Within SevenNet-l3i5 (machine-learned potential), TaInSeCl4 in C2, No. 5 is found to have an energy of formation of -1.11 eV/atom.
Within hybrid DFT (HSE06), K2YBiS4 in P2/m, No. 10 is found to have a theoretical band gap of 2.85 eV.
Within PET-OMAD-S (machine-learned potential), 2H-carborundum in P63mc, No. 186 (-1.5% isotropic strain within the (11-20) plane) is found to have an energy relative to the unstrained cell of 8.110 meV/atom and a mean in-plane stress, positive in tension of -8.486 GPa.
TiMo2Se6 in P3m1, No. 156 (-0.5% isotropic strain within the (0001) plane) was studied in r²SCAN+D3(BJ), where its lattice constant a equals 3.342 Å, its lattice constant c equals 19.27 Å, its density equals 6.359 g/cm³, its mean distance to the nearest neighbour equals 2.530 Å, its shortest distance from Mo to its first shell of neighbours equals 2.531 Å and its longest distance from Mo to its first shell of neighbours equals 2.534 Å.